Formula, Space group, Case, Method, Remark, Result
complex of added H and an O dangling bond (two Al nearest neighbors) in the vicinity of the a-Al2O3/single-layer MoS2 interface, -, 0.9 Å into the amorphous Al2O3 from interface 2, HISS, one site in one model; shallow levels aren't counted; a lower structure may be missing, q (stable for all E_F in the 1L-MoS2 gap) 0.00 e
the Σ31 (7-32)[11-2] symmetric tilt grain boundary in bcc Mo, -, -, RPBE, the same calculation in r2SCAN missed its lab check, grain boundary formation energy 1.858 J m-2
gas-phase formation of Cu(C2H5) and Zn(C2H5)I from CuI and Zn(C2H5)2 via ligand exchange, -, -, collision-limit rate theory on ωB97M-V//ωB97X-D3(BJ), "not checked against measurements; no saddle was found, and the real rate may be far lower", upper bound on log10 k_HPL at 100 °C (k in cm³/molecule/s) -10.5; upper bound on log10 k_HPL at 200 °C (k in cm³/molecule/s) -10.2; upper bound on log10 k_HPL at 300 °C (k in cm³/molecule/s) -10.0; upper bound on log10 k_HPL at 400 °C (k in cm³/molecule/s) -9.9
"substrate-free ultrathin film of anatase-type TiO2 (parent space group I41/amd, (100) orientation, 8 cation layers)", -, "2×1 cell, with 10 H2O taken up on each face per 72 Å² cell", r2SCAN+rVV10, not checked against measurements, mean nearest-neighbor cation–anion distance in cation layer 1 from the surface (two-face average) 1.937 angstrom; mean nearest-neighbor cation–anion distance in cation layer 2 from the surface (two-face average) 1.947 angstrom; mean nearest-neighbor cation–anion distance in cation layer 3 from the surface (two-face average) 1.943 angstrom; mean nearest-neighbor cation–anion distance in cation layer 4 from the surface (two-face average) 1.945 angstrom
amorphous Si3N4 with 4.3 NH2 and 4.3 NH per nm², -, "reaction N-H* + Ru(tmm)(CO)3 → N-Ru(CO)3(tmm·H)* (Ru(tmm)(CO)3 = tricarbonyl(trimethylenemethane)ruthenium) at a full inhibitor layer of butanoic acid (bound by nPrCOOH + NH2* → C4H7O2* + NH3; 4.3 per nm²), 1.16 nm² cell, gas at 10 Pa", transition-state theory on HSE06-D3(BJ)//r2SCAN+rVV10, "not checked against measurements; from a constrained structure, not a true saddle; its edge-sharing tetrahedra may be unusually reactive; one patch of a glass that a learned potential made; the product can fall back, so it assumes a further step that takes 1 s; the slab has a lower form; the true top may be higher; with estimated vibrations", "log₁₀ of the net reaction rate per surface site (s⁻¹) at 150 °C, side reactions ignored -36.3; log₁₀ of the net reaction rate per surface site (s⁻¹) at 250 °C, side reactions ignored -32.0; log₁₀ of the net reaction rate per surface site (s⁻¹) at 350 °C, side reactions ignored -29.0"
Pd2Si, P-62m, "free-standing wire, 0.47 nm across and running along [2-1-10],, 8 atoms per repeat, as Pd5Si3, 300 K, current along the wire", RPBE on rescaled r2SCAN geometries, not checked against measurements; partly reconstructed from the ideal cut; functionals differ widely on its moments, ballistic conductance at E − E_F = -0.2 eV 2.28 G₀; ballistic conductance at E − E_F = -0.1 eV 1.97 G₀; ballistic conductance at E − E_F = +0.1 eV 1.60 G₀; ballistic conductance at E − E_F = +0.2 eV 1.45 G₀
perovskite cell of 8 SrHfO3 units with 4 of its strontium atoms replaced by calcium, -, "one quasi-random cell, stress-free, space group Pm, pseudocubic axes a ≤ b ≤ c", r2SCAN+rVV10, not checked against measurements; the perovskite cell's tilts and polarity may come from its cation order, mean interoctahedral B–X–B bond angle 151.4 degrees; largest departure of a unit-cell angle from 90° 1.0 degrees
amorphous InGaZnO4 with 6.9 OH per nm², -, "reaction O-H* + Hf(NMe2)4 → O-Hf(NMe2)3* + HNMe2 (first ligand exchange), 1.16 nm² cell", HSE06-D3(BJ)//r2SCAN+rVV10, not checked against measurements; a more strongly bound state lies off this path; one patch of a glass that a learned potential made, "adsorption energy prior to reaction, negative for binding -1.88 eV"
amorphous InGaZnO_x (In/Ga/Zn molar ratio 3/2/1), -, "In atom (with a share of the trapped electrons; neighbours O at 2.22, 2.24, 2.26, 2.27, 2.30 and 2.58 Å; nearest metal In at 2.89 Å; 4.71 Å from the defect) at interstitial H (charge -1; as a hydroxyl; nearest metals Zn at 2.3 Å, In at 2.5 Å, Ga at 2.6 Å, In at 2.8 Å and In at 3.4 Å)", HSE06 ΔSCF on r2SCAN geometries, "not checked against measurements; a learned potential made the glass; it may ionize in a larger cell; metals trap two of the electrons, and in HSE06 such forms are almost never as stable as charge +1; without the cell's charged background, about 0.2 eV higher per unit of positive charge", In 3d XPS binding energy shift vs. the mean over In atoms in the defect-free film -0.28 eV
interstitial Cl in amorphous In-Ga-Zn oxide (In:Ga:Zn = 1:1:4), -, "mean over sites, Fermi level at the conduction band minimum, against ½Cl2", HSE06 (relaxed in HSE06), a learned potential made the glass; not checked against measurements, energy required to form the defect in charge state -1 -1.18 eV
clean Pt(111) surface, -, "one impact of a neutral 14.3 eV Xe atom, incident at 45° from the normal, on a line that passes 1.08 Å from Pt at the top and 1.87 Å from Pt at the top, slab at 0 K, depths below the host's highest atom, negative above it", r2SCAN molecular dynamics, "one trajectory, not a mean", E_kin of the projectile at 1.3 fs 14.37 eV; E_kin of the projectile at 16.5 fs 14.41 eV; E_kin of the projectile at 30.6 fs 14.42 eV; E_kin of the projectile at 44.8 fs 14.28 eV; E_kin of the projectile at 59 fs 13.64 eV; E_kin of the projectile at 73.9 fs 11.92 eV
Heusler Cu2ScAl, -, r2SCAN structure, r2SCAN + Boltzmann transport with a constant mean free path, not checked against measurements, "orbital contribution to the transverse MR ratio (3-axis avg., B·λ = 100 T·nm) 0.68 %; orbital contribution to the transverse MR ratio (3-axis avg., B·λ = 1000 T·nm) 38 %; orbital LMR at B × MFP = 100 T nm (mean of three axes) 0.21 %; orbital LMR at B × MFP = 1000 T nm (mean of three axes) 4.3 %"
"dehydrated amorphous SiO2 with strained, exposed Si sites and 1.4 free OH/nm²", -, "surface O atom (bonded to Si, and to C of the adsorbate; 1.8 Å below the adsorbate-free surface's top heavy atom) beside reacted CoCp(CO)2 (inserted into a surface Si-O bond), coverage 0.69 per nm²", r2SCAN+rVV10, "one small patch, and a learned potential made the glass; the surface is metastable, as it has a lower form; other products may be lower", oxygen–silicon bond length 1.67 angstrom; oxygen–carbon bond distance to the adsorbate 1.37 angstrom
"acetylacetone (enol) adsorbed on Si(100)-(2×1), with one OH and one H on each dimer, and every OH on the same side of the row", -, "coverage 0.85 per nm², reacted: 1 of its O on 1 Si, 1 of its C on 1 Si, inserted into a surface bond, and in the surface 1 Si-Si bond opened", rev-vdW-DF2//r2SCAN+rVV10, not checked against measurements; other products may be lower, "ΔE_ads, reactive, from the gas phase (exothermic < 0) -1.06 eV"
amorphous InGaZnO_x (In/Ga/Zn molar ratio 3/1/1), -, "O atom (bonded to 3 In and 1 Zn at 2.02 to 2.61 Å), defect-free, quenched sample 4", LAK on r2SCAN geometries, such values missed their lab check; a learned potential made the glass, ¹⁷O quadrupolar coupling constant C_Q 2.95 MHz
bare α-Al2O3(0001), -, "C atom (bonded to 2 C and N) of intact adsorbed aniline, coverage 0.73 per nm²", r2SCAN on r2SCAN+rVV10 geometries, -, "initial-state Bader charge of C (no core hole) 0.19 e; net Bader charge of the core-ionized carbon atom, core-hole charge included -0.87 e; change in adsorbate Bader electron population from the ground state to the core-hole state (overestimates electron transfer) 0.18"
gaseous Fe(O2CH)2, -, name: bis(formato)iron, ωB97X-D3(BJ), -, Hirshfeld charge on Fe 0.59 e; Hirshfeld charge on each formato ligand -0.29 e; Hirshfeld atomic spin population of iron 3.71; Hirshfeld spin population on each formato ligand 0.14
the gas-phase dissociative electron attachment e⁻ + PCl2(OEt) → PCl(OEt)⁻ + Cl, -, -, CCSD(T)//ωB97X-D3(BJ), not checked against measurements, "E_th (thermochemical, 0 K) 2.42 eV"
CHCCHC* → CCHC* + CH* on Ni(111), -, -, harmonic transition-state theory on r2SCAN+rVV10//rev-vdW-DF2, the same calculation in rev-vdW-DF2 missed its lab check on barriers, log10 of the forward rate coefficient in s⁻¹ at 200 °C -1.7; log10 of the forward rate coefficient in s⁻¹ at 300 °C 0.9; log10 of the forward rate coefficient in s⁻¹ at 400 °C 2.7; log10 of the backward rate constant in site⁻¹ s⁻¹ at 300 °C and unit coverages 5.8
the gas-phase ion-pair formation e⁻ + CF3C≡CF → CF3CC⁺ (rearranged) + F⁻ + e⁻, -, parent molecule: tetrafluoropropyne, B2GP-PLYP-D3(BJ)//ωB97X-D3(BJ), not checked against measurements, "E_th (thermochemical, 0 K) 12.42 eV"
the aqueous cleavage of the Si-N bond of Si(NH2)3-N(SiH3)2 (a cluster model of silicon nitride) by HF with H3O⁺, -, "3 further explicit waters, etchant at 1 mol/L, its parts already together, associative path", ωB97M-V/SMD//B3LYP-D4, "this method missed its lab check; probably overstates the barrier, as another protonated group would leave first; ωB97M-V's Si-N barriers are far below those from measured etch rates", "gas-phase electronic energy term in the Gibbs free energy barrier ΔG‡ at 25 °C 134.3 kJ mol⁻¹; ΔΔG‡_solv (continuum model, 25 °C) -39.2 kJ mol⁻¹; contribution of the zero-point energy change to the free energy of activation at 25 °C -13.0 kJ mol⁻¹; thermal enthalpy contribution to the Gibbs free energy of activation at 25 °C -2.5 kJ mol⁻¹; entropic contribution (−TΔS‡) to the Gibbs free energy of activation at 25 °C 5.1 kJ mol⁻¹"
"H-covered InP(110) at a coverage of 2.7 H atoms/nm², starting from the clean surface", -, "removal of one surface atom as PH3(g), 1.47 nm² cell", r2SCAN+rVV10, not checked against measurements; an upper bound, "ΔE_removal at the most favorable site found, with any ligands drawn from the surface 1.48 eV"
fluorine substituting for oxygen in amorphous indium gallium zinc oxide (In:Ga:Zn = 2:1:2), -, "at an O site originally bonded to Ga at 1.80 Å, Zn at 1.96 Å, In at 2.10 Å", HSE, a learned potential made the glass; not checked against measurements; one site in one model, "incorporation energy of ½F2 into the O vacancy (initial charge 0, final charge +1, Fermi energy at the CBM, negative if exothermic) -3.80 eV; incorporation energy of ½F2 into the O vacancy (initial charge +2, final charge +1, Fermi energy at the CBM, negative if exothermic) -4.27 eV"
complex of added F and an As dangling bond (back bonds to two Ga and one In) in the vicinity of the Al2O3–In0.5Ga0.5As(110) interface, -, "0.6 Å into the In0.5Ga0.5As from interface 1, the upper (110) face of In0.5Ga0.5As against Al2O3", HISS, "one site in one model; the defect moves or rebonds away from this site; the site was built around H, so may be tight; a lower structure may be missing; the passivant doesn't stay bonded at the defect; not checked against measurements", "binding energy of F relative to a free F atom (positive if bound), charge state 0 before and after binding 4.58 eV; binding energy of F relative to a free F atom (positive if bound), charge state -1 before and after binding 4.60 eV; binding energy of F in the p-type limit (E_F at the In0.5Ga0.5As VBM, free-atom reference, positive if bound) 4.58 eV; energy cost of removing the bound F as a free atom with E_F at mid-gap of In0.5Ga0.5As 4.91 eV; F binding energy E_b (free-atom reference, positive if bound, E_F at the In0.5Ga0.5As CBM) 5.33 eV"